## surface step CH3C* + O* → CH2C* + OH* on the (10-11) face of ruthenium
RPBE//rev-vdW-DF2 results
activation energy relative to the separately adsorbed reactants: 1.61 eV

## surface step CH3C(O)2CHC(CH)O* + O* → CH3C(O)2CHC(C)O* + OH* on the (110) face of molybdenum
rev-vdW-DF2 results
remark: this method missed its lab check
activation energy relative to the separately adsorbed reactants: 1.39 eV